At the DFT (PBEsol) level, CaCd2P2 (P-3m1) (at 6 GPa) shows a hole conductivity effective mass (directional harmonic mean) of 0.190 m₀.